Computed values

The B(Al)-S(N) associate in AlN (charge 0, spin 1/2, about Cs symmetry, nucleus: Al with 4 N at 1.88 to 1.92 Å, 2.49 Å from the atom with the most spin, mean of 2 alike) was studied in r2SCAN on HSE06 geometries (remark: this charge is never the stable one), where its ²⁷Al nuclear quadrupole coupling constant (NQCC) equals -1.83 MHz and its Voronoi spin population of the atom equals 0.060 electrons.